DFT results

Within r²SCAN+rVV10, O3 on the clean Ta-terminated (0001) surface of θ-TaN (coverage 1.12 per nm², reacted: split into 3 × O (on Ta), 2 O-O bonds opened) (remark: the surface is metastable, as it has a lower form) is found to have a d_min(O_ads-Ta_surf) of 1.99 Å. iPrOH adsorbed on bare Ta(110) (molecularly adsorbed at 0.81 per nm²) was studied in r²SCAN+rVV10 (remark: at best metastable, as a reacted form is lower in r2SCAN+rVV10), where its d_min(O_ads-Ta_surf) equals 2.36 Å, its largest change in carbon-oxygen bond length on adsorption equals 0.073 Å, its largest change in oxygen-hydrogen bond length on adsorption equals 0.017 Å and its largest C-C bond length change, adsorbed minus free molecule equals -0.014 Å.